Simulation summary

We ran HSE06 on ZrAuCu4 in F-43m (under biaxial strain of +0.8% in the (111) plane) and found that its V/N is 14.2 Å³/atom.